First-principles data

| formula | space group | case | measured | method | result |
|---|---|---|---|---|---|
| Bi2O2Se | I4/mmm | at 5 GPa | Bi2O2Se (I4/mmm) at ambient pressure: Poisson's ratio = 0.36, longitudinal speed of sound = 3541 m/s, or 3.541 km/s, transverse speed of sound = 1637 m/s | PBEsol | elastic constant C33 159.2 GPa; elastic constant C44 34.96 GPa; Poisson's ratio (Hill average) 0.315; longitudinal speed of sound in a polycrystal 4.150 km/s; transverse speed of sound in a polycrystal 2.157 km/s; elastic Debye temperature 277.8 K |
| CaInAlGe2 | P3m1 | - | - | HSE06 | elastic constant C33 83.19 GPa; elastic constant C44 27.85 GPa; Poisson's ratio (Hill average) 0.247; longitudinal speed of sound in a polycrystal 4.594 km/s; transverse speed of sound in a polycrystal 2.662 km/s; elastic Debye temperature 306.9 K |
| WCu4Al3 | I4/mmm | - | - | PBEsol | elastic constant C33 194.2 GPa; elastic constant C44 112.4 GPa; Poisson's ratio (Hill average) 0.295; longitudinal speed of sound in a polycrystal 5.586 km/s; transverse speed of sound in a polycrystal 3.014 km/s; elastic Debye temperature 425.7 K |
| BaIn2PbO6 | R-3 | - | - | HISS | elastic constant C33 129.2 GPa; elastic constant C44 23.46 GPa; Poisson's ratio (Hill average) 0.302; longitudinal speed of sound in a polycrystal 4.842 km/s; transverse speed of sound in a polycrystal 2.579 km/s; elastic Debye temperature 333.0 K |
| Hf5Au | P4/mmm | - | - | PBEsol | elastic constant C33 161.9 GPa; elastic constant C44 77.15 GPa; Poisson's ratio (Hill average) 0.303; longitudinal speed of sound in a polycrystal 3.636 km/s; transverse speed of sound in a polycrystal 1.932 km/s; elastic Debye temperature 234.3 K |
| Cr3S2 | I4/mmm | - | - | rVV10 | elastic constant C33 81.78 GPa; elastic constant C44 3.15 GPa; Poisson's ratio (Hill average) 0.330 |
| TaNbInC | P-3m1 | - | - | PBEsol | elastic constant C33 299.1 GPa; elastic constant C44 116.5 GPa; Poisson's ratio (Hill average) 0.249; longitudinal speed of sound in a polycrystal 5.490 km/s; transverse speed of sound in a polycrystal 3.172 km/s; elastic Debye temperature 421.6 K |
| Hf2TaMoC4 | I4/mmm | - | - | PBEsol | elastic constant C33 649.3 GPa; elastic constant C44 182.4 GPa; Poisson's ratio (Hill average) 0.213; longitudinal speed of sound in a polycrystal 6.785 km/s; transverse speed of sound in a polycrystal 4.099 km/s; elastic Debye temperature 601.3 K |